Crystal; Symmetry; System; Functional; Remark; Result
FePtPdNi; Pmmm; +2% uniaxial strain along [010], other dimensions held; LDA; -; total magnetic moment per atom 1.16 Bohr magnetons per atom
Li2MgMnPd4; R-3m; -2.4% biaxial strain in the (0001) plane; PBEsol; -; total magnetic moment per atom 0.55 Bohr magnetons per atom
zeta′-Ag2Ga; -; at 6 GPa; MACE-MPA-0 (machine-learned potential); -; volume 16.3 Å³ per atom
Si7C6Ge; R3m; at 8 GPa; LDA; -; volume 10.8 Å³ per atom
InGa3Al2N6; Cm; -; PET-OMat-S+D3(BJ) (machine-learned potential); -; volume 11.8 Å³ per atom
Ta3Ti2V2C7; R-3m; -; PET-MAD-S 1.6 (machine-learned potential); without LO-TO splitting; highest Γ-point phonon frequency 693 cm^-1
Ca2ZrHfO6; P4/mmm; -; SevenNet-l3i5 (machine-learned potential); without LO-TO splitting; highest Γ-point phonon frequency 839 cm^-1
Hf3Zr2C2N3; Cm; -; PET-OMAD-S (machine-learned potential); -; "polycrystalline shear modulus in the Voigt-Reuss-Hill approximation 158.0 GPa; Hill-averaged Young's modulus 387.8 GPa; Poisson's ratio from the Hill-averaged bulk and shear moduli 0.227; longitudinal sound speed in the polycrystalline material 6.394 km/s; transverse wave speed c_T in a polycrystalline solid 3.800 km/s; Debye temperature from elastic wave velocities 548.8 K"
WMo; R-3m; at 6 GPa; PBEsol; -; ΔV/V_0 -2.040 %
ZrSSe; P-3m1; on the lattice of SnSSe; PBE+D3(BJ); -; "avg. NN distance r_NN 2.613 Å; average distance from the Zr site to its 6 nearest neighbors 2.637 Å"
cubic CsPbBr3; Pm-3m; at 2 GPa; GW (G0W0 from LDA); -; calculated minimum direct band gap 2.364 eV
Y2AuAgSb4; P-4m2; -; revPBE; -; electronic density of states near the Fermi level (within about 0.2 eV) 0.318 states/eV per atom